Calculated properties

Compound & System & Method & Remark & Result \\
\hline
an isolated pair of neutral Hg atoms & lowest electronic state found, spin-unrestricted & scalar-relativistic LDA & unlike r2SCAN's & 2M_S at R = 0.5 Å 2 \\
isolated system of one neutral aluminum atom and one neutral silicon atom & lowest-energy spin-unrestricted solution found & scalar-relativistic Hartree-Fock & unlike r2SCAN's & 2M_S at R = 0.125 Å 1; 2M_S at R = 1.8 Å 3 \\
an isolated pair of neutral N and Ru atoms & lowest electronic state found, spin-unrestricted & scalar-relativistic r²SCAN & - & 2M_S at R = 0.45 Å 1; 2M_S at R = 0.5 Å 1; 2M_S at R = 0.6 Å 1; 2M_S at R = 0.7 Å 1; 2M_S at R = 0.8 Å 1; 2M_S at R = 0.9 Å 1 \\
isolated system of one neutral boron atom and one neutral bromine atom & lowest-energy spin-unrestricted solution found & scalar-relativistic r²SCAN & - & 2M_S at R = 1.5 Å 0.00; 2M_S at R = 1.6 Å 0.00 \\
isolated system of one neutral lithium atom and one neutral mercury atom & lowest-energy spin-unrestricted solution found & scalar-relativistic r²SCAN & - & 2M_S at R = 0.125 Å 3; 2M_S at R = 0.15 Å 3; 2M_S at R = 0.2 Å 3; 2M_S at R = 0.25 Å 3; 2M_S at R = 0.3 Å 3; 2M_S at R = 0.35 Å 1 \\
isolated system of one neutral boron atom and one neutral neon atom & lowest-energy spin-unrestricted solution found & scalar-relativistic r²SCAN & - & 2M_S at R = 0.25 Å 3; 2M_S at R = 0.3 Å 3; 2M_S at R = 0.35 Å 3; 2M_S at R = 0.4 Å 1; 2M_S at R = 0.45 Å 1; 2M_S at R = 0.5 Å 1 \\
free pair of neutral calcium atoms & lowest-energy spin-unrestricted solution found & scalar-relativistic CCSD(T) & unlike r2SCAN's & 2M_S at R = 0.35 Å 0.00 \\
isolated system of one neutral tantalum atom and one neutral tungsten atom & lowest-energy spin-unrestricted solution found & scalar-relativistic PBE0 & unlike r2SCAN's & 2M_S at R = 0.45 Å 3; 2M_S at R = 0.5 Å 3 \\
isolated system of one neutral chlorine atom and one neutral lead atom & lowest-energy spin-unrestricted solution found & scalar-relativistic r²SCAN & - & 2M_S at R = 0.3 Å 1; 2M_S at R = 0.35 Å 1; 2M_S at R = 0.4 Å 1; 2M_S at R = 0.45 Å 1; 2M_S at R = 0.5 Å 3; 2M_S at R = 0.6 Å 3 \\
isolated system of one neutral phosphorus atom and one neutral potassium atom & lowest-energy spin-unrestricted solution found & scalar-relativistic r²SCAN & - & 2M_S at R = 1 Å 0.00; 2M_S at R = 1.1 Å 0.00; 2M_S at R = 1.2 Å 0.00; 2M_S at R = 1.3 Å 0.00; 2M_S at R = 1.4 Å 0.00; 2M_S at R = 1.5 Å 0.00 \\
an isolated pair of neutral Zn and Hf atoms & lowest electronic state found, spin-unrestricted & scalar-relativistic r²SCAN & - & 2M_S at R = 0.9 Å 4; 2M_S at R = 1 Å 4; 2M_S at R = 1.1 Å 4; 2M_S at R = 1.2 Å 4; 2M_S at R = 1.3 Å 4; 2M_S at R = 1.4 Å 4 \\
an isolated pair of neutral He and Y atoms & lowest electronic state found, spin-unrestricted & scalar-relativistic r²SCAN & spin-contaminated, so the true ground state's may differ & 2M_S at R = 1.1 Å 1; 2M_S at R = 1.2 Å 1; 2M_S at R = 1.3 Å 1; 2M_S at R = 1.4 Å 1; 2M_S at R = 1.5 Å 1; 2M_S at R = 1.6 Å 1 \\
isolated system of one neutral cobalt atom and one neutral lead atom & lowest-energy spin-unrestricted solution found & scalar-relativistic LDA & unlike r2SCAN's & 2M_S at R = 0.4 Å 1; 2M_S at R = 1.2 Å 1 \\
isolated system of one neutral iron atom and one neutral selenium atom & lowest-energy spin-unrestricted solution found & scalar-relativistic MP2 & less sure, as one determinant describes the pair poorly; unlike r2SCAN's & 2M_S at R = 1 Å 0.00 \\
isolated system of one neutral rubidium atom and one neutral indium atom & lowest-energy spin-unrestricted solution found & scalar-relativistic r²SCAN & - & 2M_S at R = 0.7 Å 2; 2M_S at R = 0.8 Å 2; 2M_S at R = 0.9 Å 2; 2M_S at R = 1 Å 2; 2M_S at R = 1.1 Å 2; 2M_S at R = 1.2 Å 2 \\
an isolated pair of neutral V and Te atoms & lowest electronic state found, spin-unrestricted & scalar-relativistic r²SCAN & spin-contaminated, so the true ground state's may differ & 2M_S at R = 0.3 Å 1; 2M_S at R = 2.2 Å 3 \\